{"formula": "ordered LaIr2Ge1.5Si0.5", "sg": "P-4m2, No. 115", "xc": "DFT (r2SCAN)", "computed energy band gap [eV]": 0.0}
{"formula": "NbI5Br", "sg": "Cm", "xc": "r2SCAN+rVV10", "Fermi-level DOS including spin-orbit effects [per eV per atom]": 0.09}
{"formula": "Ni9Ta2Zn", "sg": "P4/mmm, No. 123", "xc": "DFT (r2SCAN)", "Fermi-level DOS including spin-orbit effects [per eV per atom]": 0.11, "cohesive energy with SOC [eV per atom]": 5.09}
{"formula": "CuFe2Zn", "sg": "Cmm2, No. 35", "xc": "DFT (r2SCAN)", "modulus of rigidity (G) [GPa]": 55.6, "E-modulus [GPa]": 148, "Poisson's ratio (μ)": 0.33, "crystallographic density Dx [g/cc]": 8.20, "bulk modulus under hydrostatic loading [GPa]": 148, "elastic anisotropy index Aᵁ": 4.9}
{"formula": "Cl8H2TlU", "sg": "P-1, No. 2", "xc": "r2SCAN+rVV10", "separation of the two highest valence bands in the VBM spin channel [eV]": 0.86, "energy spacing ΔE between the α- and β-spin valence-band tops [eV]": 0.86}
{"formula": "Ho3(SeO3)4F", "sg": "P63mc", "xc": "DFT (r2SCAN)", "CBM effective mass [m_0]": 9.60}
{"formula": "CaAl6", "sg": "P4/nbm", "xc": "DFT (r2SCAN)", "Bader volume averaged over Ca sites [Å³]": 14.3, "Bader volume averaged over Al sites [Å³]": 20.8}
{"formula": "AgCa2Ga2", "sg": "C2/m, No. 12", "xc": "DFT (r2SCAN)", "calcium 3d density of states at the Fermi energy per eV per calcium atom": 0.40, "silver 4d density of states at the Fermi energy per eV per silver atom": 0.063, "gallium 4s density of states at the Fermi energy per eV per gallium atom": 0.027, "gallium 4p density of states at the Fermi energy per eV per gallium atom": 0.71}
{"formula": "CsLi2PuBr6", "sg": "R3", "xc": "r2SCAN+rVV10", "average volume per atom [Å^3/atom]": 30}
{"formula": "Rb3Te6TiY2", "sg": "C2/m, No. 12", "xc": "r2SCAN+rVV10", "average QTAIM charge of Rb [e]": 0.77, "average QTAIM charge of Y [e]": 1.87, "average QTAIM charge of Ti [e]": 1.50, "average QTAIM charge of Te [e]": -1.26}
{"formula": "Ag2Br3Na", "sg": "I4/mmm, No. 139", "xc": "r2SCAN+rVV10 shifted to the HSE06 gap", "refractive index in the long-wavelength limit": 2.06, "ε∞": 4.23, "index of refraction at 589 nm": 2.12, "birefringence in the long-wavelength limit": 0.020, "birefringence Δn at 589 nm": 0.026, "direct absorption edge (α = 1 μm⁻¹) [eV]": 4.10}
{"formula": "BeHgS2", "sg": "I-42d, No. 122", "xc": "DFT (r2SCAN)", "modulus of rigidity (G) [GPa]": 34.9, "E-modulus [GPa]": 91.0, "Poisson's ratio (μ)": 0.30, "crystallographic density Dx [g/cc]": 5.92, "bulk modulus under hydrostatic loading [GPa]": 76.0, "elastic anisotropy index Aᵁ": 0.66}
{"formula": "AlMg5Sn4", "sg": "P4/mmm, No. 123", "xc": "DFT (r2SCAN)", "Fermi-level DOS including spin-orbit effects [per eV per atom]": 0.37}
{"formula": "AsNa3Sb2Sr2Yb", "sg": "Amm2, No. 38", "xc": "r2SCAN+rVV10", "unsigned quadrupole coupling constant (QCC) of Sb [MHz]": 15.3, "maximum antimony nuclear quadrupole resonance (NQR) frequency [MHz]": 4.13, "zz component of the As electric-field-gradient tensor in its principal axis system [×10²¹ V/m²]": -3.32, "electric field gradient asymmetry η at the arsenic nucleus": 0.63, "unsigned quadrupole coupling constant (QCC) of As [MHz]": 25.0, "maximum arsenic nuclear quadrupole resonance (NQR) frequency [MHz]": 13.3}
{"formula": "Nb2Sn3Zr3", "sg": "P63/mcm, No. 193", "xc": "DFT (r2SCAN)", "shortest Nb–Nb distance [Å]": 2.81, "shortest Zr–Sn distance [Å]": 2.90}
{"formula": "I6MnTh", "sg": "P-31m, No. 162", "xc": "hybrid DFT (HSE06)", "magnitude of the largest Mn magnetic moment within atomic spheres [Bohr magnetons]": 4.62}